We ran HSE06+D3(BJ)//r2SCAN+rVV10 on a cluster of 4 In atoms on a 4H-SiC(0001) surface whose top-layer Si atoms are each terminated by a single H (lowest form found, unreacted with the surface) (remark: the same calculation in r2SCAN+rVV10 missed its lab check; a larger cell may hold a lower, longer shape) and found that its binding energy per atom relative to isolated adatoms (positive = bound) is 1.01 eV, its binding energy per atom relative to free atoms (positive = bound) is 1.57 eV and its splitting energy into 2-atom + 2-atom adsorbed clusters is 1.74 eV.
When a missing O atom near the interface of SiO2 with 4H-SiC(1-100) (1.3 Å into the amorphous SiO2 from interface 1, at a site bonded to 2 Si) is calculated with TASK (remark: one site in one model; a metastable level in HSE06; its rebonding leaves an atom further out short of a bond; not converged with the cell's size; the same calculation in HSE06 missed its lab check), the (+2/+1) charge transition level above the VBM of 4H-SiC is 0.45 eV.
When V_Ga near the SiO2/GaN(1-100) interface (1.5 Å into the GaN from interface 2, at a site bonded to 4 N) is calculated with HSE06 hybrid DFT (remark: one site in one model; the defect moves or rebonds away from this site; this method missed its lab check), the 14N isotropic hyperfine interaction at the main spin-bearing atom, charge state +4 is 31.5 MHz.
We ran HSE06 hybrid DFT on the C-H pair (C_O–H_i) in HfZrO4 [Pc, No. 7] (on the O site with 2 Hf + 2 Zr neighbours at a mean 2.19 Å, net spin 1 μB at charge 0 and 0 μB at charge -1, in a metastable form at charge 0) (remark: one charge is never the lowest (negative U)) and found that its (0/-) defect level above the top of the valence band is 2.47 eV and its (0/-) defect level below the bottom of the conduction band is 3.15 eV.
We ran G0W0@ωB97X-D3(BJ)//ωB97X-D3(BJ) on gaseous Mn(EtCp) (name: (ethylcyclopentadienyl)manganese) (remark: not checked against measurements) and found that its ionization energy of occupied level 13, counted from the highest, degenerate levels grouped is 13.0 eV, its ionization energy of occupied level 14, counted from the highest, degenerate levels grouped is 13.2 eV, its ionization energy of occupied level 15, counted from the highest, degenerate levels grouped is 13.3 eV, its ionization energy of occupied level 16, counted from the highest, degenerate levels grouped is 13.6 eV, its ionization energy of occupied level 17, counted from the highest, degenerate levels grouped is 13.6 eV and its ionization energy of occupied level 18, counted from the highest, degenerate levels grouped is 13.7 eV.
When the second transition state in the aqueous cleavage of the Si-F bond of Si(OH)3-F by water (1 further explicit water, in pure water, associative path; at this point: Si-F breaks and 2 H transfers) is calculated with ωB97M-V/SMD//B3LYP-D4, the Wiberg bond index of the Si–F bond to the leaving group is 0.29, the IAO charge on the central Si atom is 1.92 e and the IAO charge on the leaving F is -0.62 e.
When the Si-W pair (Si_Hf–W_Hf) in monoclinic HfO2 (charge -1, spin 1/2, about C1 symmetry, nucleus: O with 1 Si at 1.68 Å and 2 Hf at 2.10 to 2.18 Å, 3.75 Å from the atom with the most spin) is calculated with HSE06 hybrid DFT (remark: may be spin-contaminated), the ¹⁷O Fermi contact term is 45.3 MHz, the ¹⁷O dipolar hyperfine coupling T (A∥ = a_iso + 2T) is 8.92 MHz, the ¹⁷O quadrupole coupling constant is -2.96 MHz, the η is 0.59, the spin density integrated over the atom's Voronoi cell is -0.050 electrons and the PAW-sphere s spin population of the atom is -0.005 electrons.
We ran DD-RSH-CAM on an Ir-for-Mg substitution in cubic MgZn3Se4 [P-43m, No. 215] (an ordered alloy) (remark: spin-orbit coupling matters here, and is left out; less sure for a partly filled d or f shell) and found that its (2+/+) defect level above the top of the valence band is 0.46 eV, its (2+/+) defect level below the bottom of the conduction band is 2.92 eV, its (+/0) defect level above the top of the valence band is 0.99 eV, its (+/0) defect level below the bottom of the conduction band is 2.38 eV, its (0/-) defect level above the top of the valence band is 2.77 eV and its (0/-) defect level below the bottom of the conduction band is 0.60 eV.
We ran r2SCAN meta-GGA on a single interstitial Pt atom in a-Si2N2O (charge +2, mean over cells' lowest sites) (remark: this method missed its lab check; a learned potential made the glass; the guest binds to a flaw of the glass in some cells) and found that its separation of the platinum atom from its closest neighbor is 2.04 Å.
When the C-Ti pair (C_Si–Ti_Si) in beta-Si3N4 (charge +1, spin 1/2, about C1 symmetry, nucleus: N with 2 Si at 1.72 Å and 1 Ti at 1.88 Å, 2.77 Å from the atom with the most spin) is calculated with HSE06 hybrid DFT, the isotropic ¹⁴N hfcc is 7.30 MHz, the ¹⁴N anisotropic hyperfine constant b (A∥ = a + 2b) is 4.31 MHz, the CQ(¹⁴N) is 0.81 MHz, the η is 0.37, the spin density integrated over the atom's Voronoi cell is 0.076 electrons and the PAW-sphere s spin population of the atom is 0.003 electrons.
We ran HSE06 hybrid DFT on O_i near the a-Al2O3/a-InGaZnO4 interface (1.5 Å into the amorphous InGaZnO4 from interface 2, bonded to 1 Al + 1 O at charge 0, bonded to 1 Al + 2 In at charge -2) (remark: one site in one model; a metastable level; includes a wider rearrangement of the stack; not converged with the cell's size; this method missed its lab check; includes rebonding) and found that its E − EV of amorphous InGaZnO4 for the vertical -1 → -2 transition is 3.03 eV, its E_relax after vertical transition (-1 → -2) is 1.81 eV and its total mass-weighted displacement, -1/-2 is 6.1 amu^½ Å.
When the reaction Ru(cymene)(tmm)* → Ru(cyclo[C(C(CH3)2)CHCHC(CH3)CHCH])(tmm)* + H* on Ru(0001) precovered with 7.5 NH per nm² (1.59 nm² cell, cymene: p-cymene, tmm: trimethylenemethane) is calculated with r2SCAN+rVV10//rev-vdW-DF2 (remark: the same calculation in rev-vdW-DF2 missed its lab check on clean surfaces' barriers; the layer has a lower arrangement that the search missed; any barrier to entering the layer is left out), the saddle-point energy with respect to the gaseous reactant is -0.49 eV.
We ran HSE06 on r2SCAN geometries on a Ga atom (bonded to 5 O; 3.93 Å from the defect) at an O vacancy holding one H (charge -1; as H on metal; the missing O was bonded to 4 Ga; nearest metals Ga at 1.4 Å, Ga at 1.8 Å, Ga at 2.3 Å, Ga at 2.5 Å and Ga at 3.3 Å) in amorphous In-Ga oxide (In:Ga = 1:5) (remark: such values missed their lab check; a learned potential made the glass; it may ionize in a larger cell; metals trap two of the electrons, and in HSE06 such forms are almost never as stable as charge +1) and found that its ⁷¹Ga quadrupole coupling C_Q (eQV_zz/h) is 27.0 MHz.
When a single Al adatom at a B step (with a triangular microfacet), with Mg in every second site of its edge, of Al(111) is calculated with RPBE (remark: the added element's arrangement is assumed), the E(step foot) − E(terrace) is -0.498 eV.
We ran PBEsol + Landauer transport on Mo substituted for Al at the (211) twin boundary of the θ phase CuAl2 (1.36 solute atoms per nm²) (remark: the same calculation in r2SCAN missed its lab check on pure metals' clean boundaries; may include another fault beside the boundary; may not be converged) and found that its solute-induced increase in specific grain boundary resistance is 0.108 fΩ m², its resistance-area product is 0.975 fΩ m², its mean probability of electron backscattering at the interface is 49.1 % and its area-normalized Landauer conductance is 0.5032 ×10¹⁵ S/m².
We ran RPBE//r2SCAN+rVV10 on the etch step (*O)3SiF + HF(g) + NH3(g) → (*O)2SiF2 + *OH + NH3(g) (HF breaking the Si-O back bond, with NH3 as the proton's relay) on α-quartz SiO2(10-10) with 7.6 × 10¹⁴ vicinal silanols cm⁻² (1.31 nm² cell) (remark: not checked against measurements; the reference surface relaxed to a lower form) and found that its energy of the separated products relative to the separated reactants is 0.77 eV, its reaction energy from separated reactants to separated products at the most favorable site found is -0.09 eV and its reaction energy ΔEr (free reactants to adsorbed products, desorption excluded) is 0.75 eV.
When an interstitial Pt atom in cubic Sc2O3 is calculated with DD-RSH-CAM (remark: a further charge may be stable; a lower state may be missing; this method missed its lab check), the most positive stable charge is 4 e.
When an O atom (bonded to 3 In at 2.08 to 2.17 Å) in In-Ga-Zn oxide (amorphous, 5:1:3 metal atomic ratio) (defect-free, quenched sample 6) is calculated with HSE06 on r2SCAN geometries (remark: such values missed their lab check; a learned potential made the glass), the ¹⁷O C_Q is 5.20 MHz.
When a surface Co atom (bonded to 9 Co, and to I of the adsorbate; level with the adsorbate-free surface's top heavy atom; one of 10 alike) beside reacted SiI4 (split into Si (on Co) and 4 × I (on Co)) on pristine Co(0001) (coverage 1.19 per nm²) is calculated with r2SCAN ΔSCF on r2SCAN+rVV10 geometries (remark: its lab check passed, but had no case like this; other products may be lower; about the mean of a spin-split line), the Co 2p3/2 binding energy shift relative to the substrate peak is -0.11 eV, the initial-state term of ΔEB(Co 2p3/2) relative to the substrate line is -0.13 eV and the Co 2p3/2 XPS shift due to final-state effects, measured from the substrate's own peak is 0.02 eV.
When Al(CH3)3 on Mo(110) with 2.9 preadsorbed (CH3)3CN per nm² (1.75 nm² cell) is calculated with rev-vdW-DF2 (remark: this method missed its lab check on clean surfaces; an adsorbed state may be short-lived; the clean surface's cell may differ in width), the ΔE_ads relative to the clean surface (positive = weaker adsorption) is 1.18 eV.
We ran ωB97X-D3(BJ) on the gas-phase abstraction Ni(Me-amd)2 + CH3 → Ni(CH3NC(CH2)NCH3)(Me-amd) + CH4 (Me-amd: N,N'-dimethylacetamidinate) and found that its change in entropy from reactants to products at 298 K and 1 bar is 3.6 J/(mol K) and its zero-point energy correction to the reaction enthalpy is 2.6 kJ mol⁻¹.
When the Nb-H pair (Nb_Zr–H_i) in m-ZrO2 (charge +1, spin 1/2, about C1 symmetry, nucleus: Zr with 7 O at 2.05 to 2.28 Å, 3.43 Å from the atom with the most spin) is calculated with PBEsol on HSE06 geometries, the spin density integrated over the atom's Voronoi cell is 0.008 electrons.
We ran r2SCAN on r2SCAN+rVV10 geometries on a Xe atom (no bond to the surface) of reacted XeF2 (split into Xe (with no bond to the surface), F (on Ge and Si) and F (on Si)) on Si0.5Ge0.5(100)(2×1) surface with one chlorine atom bonded to each end of every dimer (coverage 0.82 per nm²) (remark: one random arrangement of the alloy; other products may be lower) and found that its Q_Bader of Xe (ground state) is 0.01 e, its Q_Bader of Xe (final state, incl. core-hole charge) is 0.98 e and its change in adsorbate Bader electron population from the ground state to the core-hole state (overestimates electron transfer) is 0.05.
We ran PBEsol on r2SCAN+rVV10 geometries on a short-circuited Ru(0001)/ZrO2(111)/Ru(0001) capacitor with a polar Pca2_1 film (6 cation planes thick, hcp Ru strained to fit the film, abrupt single-domain model, polarization counted from cubic fluorite, with 1/2 H added for each outermost cation at its top interface, polarized away from the top interface) (remark: not checked against measurements) and found that its n-type Schottky barrier shift at the top interface with respect to the stoichiometric case is 0.06 eV.